First-principles data

| formula | space group | theory | remark | calculated band gap [eV] |
|---|---|---|---|---|
| C4H6ClN3O4 | P21/c, monoclinic | hybrid DFT (HSE06) | - | 4.1 |
| V3OF11 | P1, triclinic | hybrid DFT (HSE06) | - | 3.5 |
| TlSmSe2 | R-3m | GW (G0W0 from r2SCAN) | 4f levels left out | 2.3 |
| Y6C2I7 | C2/m, monoclinic | hybrid DFT (HSE06) | - | 0.0 |
| Sr2NiIrO6 | P1 | hybrid DFT (HSE06) | - | 2.0 |
| CdMnCl6 | R-3m, rhombohedral | hybrid DFT (HSE06) | - | 2.2 |
| Ag2GaAlS4 | I-4, tetragonal | hybrid DFT (HSE06) | - | 2.7 |
| Tb4PdGa12 | Im-3m, cubic | DFT (r2SCAN) | 4f levels left out | 0.0 |
| Ni3Sb2 | Ibam, orthorhombic | hybrid DFT (HSE06) | - | 0.0 |
| Ta5Pt | C2/m, monoclinic | DFT (r2SCAN) | - | 0.0 |
| Sr2Ge2Bi | Cmmm, orthorhombic | r2SCAN+rVV10 | - | 0.0 |
| La2Ag2O2TeS | P4mm, tetragonal | hybrid DFT (HSE06) | - | 2.0 |
| HfZr2NiRh2In3 | Amm2, orthorhombic | DFT (r2SCAN) | - | 0.0 |
| wurtzite ammonium fluoride | - | hybrid DFT (HSE06) | - | 7.8 |
| NaPbSI | R3m, rhombohedral | hybrid DFT (HSE06) | - | 2.9 |
| CrMnFe2N | P4/mmm, tetragonal | DFT (r2SCAN) | - | 0.0 |
| Ba6Pt2AgAu | R3, rhombohedral | DFT (r2SCAN) | - | 0.0 |
| Rb2Cr2SnSe6 | C2/m, monoclinic | hybrid DFT (HSE06) | - | 1.7 |
| calcium tellurate | Pbcn, orthorhombic | hybrid DFT (HSE06) | - | 4.3 |
| Fr6Be8O11 | P-1, triclinic | DFT (r2SCAN) | - | 2.9 |
| Co2Fe3Sn(PO4)6 | P1 | hybrid DFT (HSE06) | - | 1.0 |
| Hf4SnSiC2 | P-6m2, hexagonal | hybrid DFT (HSE06) | - | 0.0 |
| Hg3VSe2F6 | C2/m, monoclinic | hybrid DFT (HSE06) | - | 3.2 |
| AgZn2AlSe4 | I-42m, tetragonal | hybrid DFT (HSE06) | - | 2.2 |
| AgGaI2Br2 | P1, triclinic | hybrid DFT (HSE06) | - | 3.6 |
| CuFeAlO4 | P21 | hybrid DFT (HSE06) | - | 3.2 |
| BaAg2S2 | I41/amd, tetragonal | hybrid DFT (HSE06) | - | 3.1 |
| CsGaCr2O8 | P-3m1, trigonal | hybrid DFT (HSE06) | - | 3.9 |
| Tl2AgCuCl4 | I-42m, tetragonal | hybrid DFT (HSE06) | - | 2.3 |
| Ti9Se2 | Pbam, orthorhombic | DFT (r2SCAN) | - | 0.0 |
| Rb2TcBr5F | I4mm | hybrid DFT (HSE06) | - | 2.9 |
| Li4NpTa3N8 | R-3m, rhombohedral | hybrid DFT (HSE06) | - | 0.9 |